We ran OFR2 on Pd2AuZn3 (P4/mmm) (at 10 GPa) and found that its N(E) within ~0.2 eV of E$_{F}$ is 0.257 states/eV per atom. When hexagonal YZr$_{3}$ intermetallic (P$\bar{6}$m2) is calculated with DFT-r2SCAN, the N(E) within ~0.2 eV of E$_{F}$ is 1.044 states/eV per atom, the ⟨v$_{F}$⟩ is 2.401 10⁵ m/s, the Drude ħω_p (rms average over x, y and z) is 2.821 eV, the ω$_{p}$ (basal plane) is 3.191 eV, the intraband plasma frequency ω$_{p}$ (E ∥ c) is 1.872 eV and the ρ × λ (directional average) is 21.30 10⁻¹⁶ Ω m². When B19 VPt is calculated with r²SCAN+SOC, the N(E) within ~0.2 eV of E$_{F}$ is 0.941 states/eV per atom and the ⟨v$_{F}$⟩ is 3.231 10⁵ m/s. We ran DFT-r2SCAN on hexagonal hafnium nickel phosphide (HfNiP) (P$\bar{6}$m2) and found that its N(E) within ~0.2 eV of E$_{F}$ is 0.513 states/eV per atom and its ⟨v$_{F}$⟩ is 4.408 10⁵ m/s. We ran HISS on tetragonal HfAg$_{5}$ intermetallic (P4/mmm) and found that its N(E) within ~0.2 eV of E$_{F}$ is 0.469 states/eV per atom. We ran WC on Ta3W2Co (P4/mmm) (on the lattice of Ta3W2Mo) and found that its N(E) within ~0.2 eV of E$_{F}$ is 0.877 states/eV per atom. When WRu3Al2 (P4/mmm) (-1% biaxial strain in the (100) plane) is calculated with DFT-HSE06, the N(E) within ~0.2 eV of E$_{F}$ is 0.284 states/eV per atom and the avg. in-plane stress (+ = tension) is -4.178 GPa. We ran HISS on VPd6In (P4/mmm) and found that its N(E) within ~0.2 eV of E$_{F}$ is 0.425 states/eV per atom, its spin polarisation near the Fermi level is -19.83 % and its highest spin moment of any atom is 2.361 μ_B.